Computed values

- cubic perovskite SrTiO3, Pd(Sr): r²SCAN nearest-neighbour Pd–O distance, charge state -1 2.25 Å, Δr(Pd) from the lattice site, q = -1 0.50 Å
- alpha-TeO2 (P41212, tetragonal), Pd(Te): HSE06 (remark: this charge state isn't settled) nearest-neighbour Pd–O distance, charge state +3 1.90 Å, Δr(Pd) from the lattice site, q = +3 1.06 Å, nearest-neighbour Pd–O distance, charge state +1 1.89 Å, Δr(Pd) from the lattice site, q = +1 0.45 Å, nearest-neighbour Pd–O distance, charge state -1 1.95 Å, Δr(Pd) from the lattice site, q = -1 0.38 Å
- ferroelectric LiTaO3, Pd(Ta): r²SCAN (remark: this charge state isn't settled) nearest-neighbour Pd–O distance, charge state +3 1.91 Å, Δr(Pd) from the lattice site, q = +3 0.25 Å